compound  symmetry  case  method  remark  activation energy for net-transport (non-tracer) diffusion of whole formula units in the basal plane at 300 °C [eV]  log10[D$_f$.u. (cm² s⁻¹)] for net mass transport, not tracer diffusion, at 100 °C, ⊥ c  log10[D$_f$.u. (cm² s⁻¹)] for net mass transport, not tracer diffusion, at 300 °C, ⊥ c  log10[D$_f$.u. (cm² s⁻¹)] for net mass transport, not tracer diffusion, at 400 °C, ⊥ c
pentatungsten trisilicide (W$_5$Si$_3$)  #140  0.2 at.% Si-rich  RPBE + transition-state theory with r2SCAN vibrations  the same calculation in r2SCAN missed its lab check on diffusion in compounds; leaves out a mechanism that could be faster; a lower path may exist  4.73  -65.8  -43.5  -37.3
AlRe$_2$  #139  0.2 at.% Al-rich  PBEsol + transition-state theory with an assumed prefactor  the same calculation in r2SCAN missed its lab check on diffusion in compounds; the path's top is no true saddle, so the barrier is a little low; a lower path may exist  4.31  -60.3  -40.0  -34.3